[DFT (r2SCAN)] tetragonal Au2 In1 Y3 (P4/mmm): bulk modulus B0 = 81 GPa
[DFT (r2SCAN)] orthorhombic Co1 Ge1 Tm1 (Pnma): C11 = 194 GPa, C12 = 42.0 GPa, C13 = 61.5 GPa, C22 = 217 GPa, C23 = 80.4 GPa, C33 = 156 GPa
[DFT (r2SCAN)] tetragonal In3 Pd1 Sc12 (P4/mmm): volume = 22.5 A^3/atom
[r²SCAN+rVV10] C2H6NaO3PSe (P21/c): m*e (∥ layers) = 2.6 m_0, electron density-of-states effective mass = 2.5 m_0, Nc at 300 K = 9.7e+19 per cm³, energy of the next conduction band above the lowest one = 0.23 eV, effective mass of holes = 7.2 m_0, in-plane hole mass = 4.9 m_0